| Formula | Space group | System | Theory | Remark | Electron mobility (μ_e) of the cell's absorber [cm² V⁻¹ s⁻¹] | Hole mobility μ_p in the solar cell [cm² V⁻¹ s⁻¹] |
|---|---|---|---|---|---|---|
| MgSnN2 (magnesium tin nitride) | Pna21, No. 33 | light: 520, lifetime: 1, gap: HSE06, bands: semilocal | AMSET (on r2SCAN's bands) | - | 877.0 | 44.4 |
| Ca3ScPS3 | P4/mmm, No. 123 | light: sun, lifetime: 1, gap: HSE06, bands: semilocal | AMSET (on r2SCAN's bands) | - | 198.0 | 134.4 |
| InAl2As3 (indium aluminum arsenide) | Imm2, No. 44 | light: lamp, lifetime: 1, gap: HSE06, bands: semilocal | AMSET (on r2SCAN's bands) | - | 1219.7 | 179.6 |
| ordered CuGa0.5Al1.5PSe2 | C2, No. 5 | light: 638, lifetime: 1, gap: HSE06, bands: semilocal | AMSET (on r2SCAN's bands) | - | 383.8 | 68.4 |
| Ca3AlAs3 | Pnma | light: lamp, lifetime: 1, gap: HSE06, bands: semilocal, shift: 0.4 | AMSET (on r2SCAN's bands) | with an input set by hand | 67.9 | 33.4 |
| Li2AgAsS4 | I-4, No. 82 | light: 520, lifetime: 1, gap: HSE06, bands: semilocal, shift: -0.34 | AMSET (on r2SCAN's bands) | with an input set by hand | 13.6 | 8.6 |
| LiCdZnInTe4 | I-4, No. 82 | light: lamp, lifetime: 1, gap: HSE06, bands: semilocal | AMSET (on r2SCAN's bands) | - | 280.0 | 39.9 |
| LiBaSr2Sc2GaAs2O5 | I-4m2, No. 119 | light: sun, lifetime: 1, gap: HSE06, bands: semilocal | AMSET (on r2SCAN's bands) | - | 35.4 | 14.4 |
| Na3GaAs2 (sodium gallium arsenide) | Ibam, No. 72 | light: sun, lifetime: 1, gap: HSE06, bands: semilocal | AMSET (on r2SCAN's bands) | - | 25.7 | 7.2 |
| Ga3As2P | Imm2, No. 44 | light: lamp, lifetime: 1, gap: HSE06, bands: semilocal, shift: 0.1 | AMSET (on r2SCAN's bands) | with an input set by hand | 4722.3 | 384.2 |
| wurtzite ZnSe | P63mc, No. 186 | light: 520, lifetime: 1, gap: G0W0, bands: semilocal | AMSET (on r2SCAN's bands) | - | 458.1 | 29.1 |
| Cu3In3Ga2P2S6 | I-42m, No. 121 | light: 638, lifetime: 1, gap: HSE06, bands: semilocal | AMSET (on r2SCAN's bands) | - | 869.1 | 42.3 |
| In2GaTe4Br | C2, No. 5 | light: sun, lifetime: 1, gap: HSE06, bands: semilocal | AMSET (on r2SCAN's bands) | - | 55.3 | 12.9 |
| Ba4As2Te | Pnma | - | AMSET (on r2SCAN's bands) | - | 18.1 | 5.1 |
| ZnGaAlAs2Se | P3m1, No. 156 | light: 638, lifetime: 1, gap: G0W0, bands: semilocal | AMSET (on r2SCAN's bands) | - | 1407.1 | 122.3 |
| Ir2Si3Te3 | R-3 | light: 520, lifetime: 1, gap: HSE06, bands: semilocal | AMSET (on r2SCAN's bands) | - | 76.6 | 560.7 |
| InSiTe3 | R-3, No. 148 | light: sun, lifetime: 1, gap: HSE06, bands: semilocal | AMSET (on r2SCAN's bands) | - | 82.8 | 104.1 |
| ordered Cd0.5Zn0.5Se | P-4m2, No. 115 | light: lamp, lifetime: 1, gap: HSE06, bands: semilocal, shift: 0.07 | AMSET (on r2SCAN's bands) | with an input set by hand | 466.5 | 33.0 |
| CuMg2InTe4 (copper magnesium indium telluride) | I-42m, No. 121 | light: 638, lifetime: 1, gap: HSE06, bands: semilocal | AMSET (on r2SCAN's bands) | - | 412.7 | 49.7 |
| Rb4PtC2I2 | C2/m | light: sun, lifetime: 1, gap: HSE06, bands: semilocal | AMSET (on r2SCAN's bands) | - | 9.4 | 6.7 |
| ordered CaMg0.5Zn0.5AsCl | R3m, No. 160 | - | AMSET (on r2SCAN's bands) | - | 149.3 | 34.4 |
| KMgSb (potassium magnesium antimonide) | P4/nmm, No. 129 | light: 520, lifetime: 1, gap: HSE06, bands: semilocal | AMSET (on r2SCAN's bands) | - | 65.7 | 23.9 |
| In7P5S3 | R3m, No. 160 | light: lamp, lifetime: 1, gap: HSE06, bands: semilocal | AMSET (on r2SCAN's bands) | - | 486.7 | 48.2 |
| Te2Se | P63mc, No. 186 | - | AMSET (on r2SCAN's bands) | - | 214.7 | 76.1 |
| MgZn3Te4 | I-42m | light: 520, lifetime: 1, gap: HSE06, bands: semilocal | AMSET (on r2SCAN's bands) | - | 440.7 | 53.5 |
| BaSbS2F | Pnma | light: 638, lifetime: 1, gap: HSE06, bands: semilocal, shift: 0.8 | AMSET (on r2SCAN's bands) | with an input set by hand | 79.5 | 22.3 |
| AgZn2InSe4 (silver zinc indium selenide) | I-4, No. 82 | light: sun, lifetime: 1, gap: own, bands: semilocal, shift: 0.58 | AMSET (on r2SCAN's bands) | with an input set by hand | 694.2 | 41.6 |
| LiAgAl2Te4 | Pc | - | AMSET (on r2SCAN's bands) | - | 56.2 | 64.0 |
| Pb2HfO4 (lead hafnium oxide) | Pbam, No. 55 | light: 405, lifetime: 1, gap: HSE06, bands: semilocal | AMSET (on r2SCAN's bands) | - | 38.4 | 17.6 |
| Ba4Sb2Te | I-42d, No. 122 | light: 638, lifetime: 1, gap: HSE06, bands: semilocal | AMSET (on r2SCAN's bands) | - | 20.5 | 35.1 |
| ordered Cd0.2Zn0.8Te | I-4, No. 82 | - | AMSET (on r2SCAN's bands) | - | 665.1 | 75.0 |
| ordered LiIn0.5Al0.5Te2 | I-4, No. 82 | light: 450, lifetime: 1, gap: G0W0, bands: semilocal | AMSET (on r2SCAN's bands) | - | 46.3 | 32.0 |